DFT results

r2SCAN run on VMnAl (I4mm) finished: unit-cell edge length a = 2.943 Å, c-axis length = 8.735 Å, density ρ = 5.832 g/cm^3, mean nearest-neighbor separation = 2.449 Å
PBEsol run on TiMo3Ga2C2 (P3m1) finished: lowest Γ-point phonon frequency excluding acoustic modes (imaginary reported as negative) = 85.83 cm^-1, ρph(300 K) in the ab plane = 23.57 uOhm cm, phonon-limited resistivity along the c axis at 300 K = 242.0 uOhm cm, total EPC strength λ = 0.777, electronic mean free path ℓ at 300 K = 4.198 nm
Stillinger-Weber (force field) run on CdHg2Te3 (I-4m2) finished: cell volume per atom = 33.8 A^3/atom
optB88-vdW run on WAl2 (Cmcm) finished: lowest Γ-point phonon frequency excluding acoustic modes (imaginary reported as negative) = 117.6 cm^-1